Computed values

pyrochlore bismuth platinate, electron transport by r2SCAN + SOC (remark: The undoped crystal's own electrons and holes change the coefficient by 10 μV/K or more up to 10¹⁸ per cm³ at 600 K and up to 10²⁰ at 900 K, and the second set's often at heavier doping and lower temperature too. Those values, of which some even have their sign reversed, hang on the gap, and on giving electrons and holes the same relaxation time. r2SCAN usually makes a gap too narrow. HSE06 gives these bands a gap of 1.83 eV) => thermopower at 900 K for a doping level of 1e+18 cm⁻³ 188 uV/K, thermopower at 900 K for a doping level of 1e+19 cm⁻³ -165 uV/K, thermopower at 900 K for a doping level of 1e+20 cm⁻³ -436 uV/K, thermopower at 900 K for a doping level of 1e+21 cm⁻³ -249 uV/K
Rb2TeI6 [Fm-3m], electrons by r2SCAN + SOC => thermopower at 900 K for a doping level of 1e+18 cm⁻³ -588 uV/K, thermopower at 900 K for a doping level of 1e+19 cm⁻³ -397 uV/K, thermopower at 900 K for a doping level of 1e+20 cm⁻³ -208 uV/K, thermopower at 900 K for a doping level of 1e+21 cm⁻³ -51 uV/K